V11Ge8 (Pnma): calculated and measured properties

Density: expt.: 6.89 g/cm³ (orthorhombic); 6.99 g/cm³ (orthorhombic, X-ray) | calculated: r2SCAN meta-GGA 7.06 g/cm³
Band gap: expt.: 0 eV (metallic, no gap) | calculated: r2SCAN meta-GGA 0.00 eV